Simulation summary

Task: estimate the DFT (PBEsol) result for the (101) MnTl2Cl2Br4 surface (#139) (17.1-Å-thick slab).
Answer: maximum local spin moment 2.791 μB